compound & system & method & remark & isotropic ⁷⁵As hyperfine coupling a [MHz] & axial ⁷⁵As hyperfine coupling b (A∥ = a + 2b) [MHz] \\
\hline
GaAs & C$_{As}$-Vac$_{As}$ pair, charge +1, spin 1/2, about Cs symmetry, nucleus: As with 4 Ga at 2.45 to 2.48 Å, 2.45 Å from the atom with the most spin, mean of 2 alike & HSE & this charge is never the stable one; the isotropic part lacks core polarization; in a test radical the isotropic part was over 25% off the all-electron value & 26.0 & 9.43 \\